First-principles data

Within PBEsol, B_i at the (101) twin boundary in NiSi (MnP structure) (0.99 solute atoms per nm²) (remark: not checked against measurements; a lower structure may exist) is found to have a most-stable-site segregation energy, bulk NiSi same-site reference, negative when bound of -2.14 eV.
Within r²SCAN, (111) cleavage with As replacing Cu atoms at the fracture plane in Cu in Fm-3m, No. 225 (4.52 As per nm² or 1 per 4 primitive cells of the plane, neutral cell, cut between atomic planes 2.06 Å apart) is found to have an ideal work of separation (rigid, fully separated) of 2.274 J/m^2.
Within r²SCAN, polar o-phase ZrO2 with Ce replacing 6.25% of the cations plane by plane, in adjacent cation planes normal to its b axis (stress-free, Zr30Ce2O64 cell, uniform polarization reversal with the polar and spacer layers swapping roles) (remark: not checked against measurements) is found to have a switching barrier E_b of 33.2 meV per formula unit, a ΔE between final and initial polarization states, E_final − E_initial, with dopants kept on their original sites of -0.1 meV per formula unit and a c-axis spontaneous polarization, half the polarization change on switching of 49.1 μC cm⁻².
BaPtSi3 in I4mm, No. 107 (r2SCAN structure) was studied in r2SCAN + spin-orbit coupling, where its (ρ₀λ)_a, constant mean free path equals 15.7 ×10⁻¹⁶ Ω m², its (ρ₀λ)_c, constant mean free path equals 22.9 ×10⁻¹⁶ Ω m² and its resistivity-mean free path product ρλ in the constant-λ approximation (from the orientationally averaged conductivity) equals 17.6 ×10⁻¹⁶ Ω m².
Si–N bond cleavage in the silicon nitride cluster model Si(NH2)3-NHSiH3 by HF with acetic acid in aqueous solution (3 further explicit waters, etchant at 1 mol/L, its parts already together, associative path) was studied in ωB97M-V/SMD//B3LYP-D4 (remark: this method missed its lab check), where its electronic energy ΔE of the prereaction complex referenced to the free reactants equals -75.1 kJ/mol, its electronic energy of the Si–F bond-forming first transition state with respect to the separated reactants equals -69.3 kJ/mol, its electronic energy of INT1 (adduct) relative to the isolated reactants equals -121.7 kJ/mol, its TS2 electronic energy (H transfer, vs. free reactants) equals -100.9 kJ/mol, its E_elec rel. to isolated reactants (2nd intermediate, adduct) equals -126.8 kJ/mol and its electronic energy of the third saddle point (Si-N breaking) relative to the separated-reactant limit equals -84.0 kJ/mol.
Within transition-state theory on optB88-vdW//r2SCAN+rVV10, the reaction O-H* + Ru(acac)3 → O-Ru(acac)2* + Hacac (Ru(acac)3 = tris(acetylacetonato)ruthenium) at a full inhibitor layer of bis(dimethylamino)dimethylsilane (bound by SiMe2(NMe2)2 + H* → SiC4H12N* + C2H7N; 2.1 per nm²), less one molecule per cell, on amorphous SiO2 with 4.1 OH per nm² (1.45 nm² cell, gas at 10 Pa) (remark: not checked against measurements; one patch of a glass that a learned potential made; the reference layer relaxed to a lower form; the slab has a lower form; with estimated vibrations) is found to have a log10 of net reaction events per site per second at 150 °C, disregarding competing reactions of -8.0, a log10 of net reaction events per site per second at 250 °C, disregarding competing reactions of -3.8 and a log10 of net reaction events per site per second at 350 °C, disregarding competing reactions of -2.9.
Within rev-vdW-DF2, *CH3CH2C(C)O → *CH3CHC(C)O + *H over Mo(321) (remark: this method missed its lab check) is found to have an E_a from the adsorbed reactant of 0.54 eV.
Within LAK on r2SCAN geometries, an O atom (bonded to 2 Ga and 1 Zn; 3.55 Å from the defect) at an O vacancy holding one H (charge +1; as H on metal; the missing O was bonded to 1 Ga and 2 Zn; nearest metals Zn at 1.9 Å, Zn at 2.1 Å, Ga at 2.1 Å, Zn at 2.8 Å and In at 3.3 Å) in amorphous InGaZnO4 (remark: such values missed their lab check; a learned potential made the glass; includes a lasting rearrangement of the glass) is found to have a NQCC C_Q for ¹⁷O of 2.53 MHz.
Within LAK on r2SCAN geometries, an O atom (bonded to 1 In, 1 Ga and 2 Zn at 1.91 to 2.47 Å) in a-InGaZnO (In:Ga:Zn = 3:1:1) (defect-free, quenched sample 1) (remark: such values missed their lab check; a learned potential made the glass) is found to have a NQCC C_Q for ¹⁷O of -3.25 MHz.
Within harmonic transition-state theory on optB88-vdW//rev-vdW-DF2, dissociation of adsorbed AlH(CH3)2F into AlH(CH3)2* and F* on Al-terminated RuAl(100) (remark: the same calculation in rev-vdW-DF2 missed its lab check on barriers) is found to have a log10 of the forward rate constant in s⁻¹ at 200 °C of 7.7, a log10 of the forward rate constant in s⁻¹ at 300 °C of 8.7, a log10 of the forward rate constant in s⁻¹ at 400 °C of 9.3 and a log10(k_rev/s⁻¹) at 300 °C, per site at unit coverages of 10.3.
Within ωB97M-V//r2SCAN+rVV10, the reaction Hf(acac)* + Cl* + Hacac(g) → Hf(acac)2* + HCl(g) at a top Hf atom (originally bonded to 4 O and 3 Cl) on HfO2(-111) (monoclinic, chlorinated surface, 9.2 Cl/nm²) (1.31 nm² cell) (remark: not checked against measurements; includes the strain of a crowded layer; may include a rearrangement of the surface) is found to have a reaction energy of the ligand's uptake of -0.66 eV.
vacancy-compensated Zr-doped rocksalt GaN (Zr on 6.25% and vacancies on 2.08% of all cation sites) (stress-free, one quasi-random Ga44Zr3N48 cell) was studied in r2SCAN+rVV10, where its cell volume normalized per cation site equals 19.09 Å3.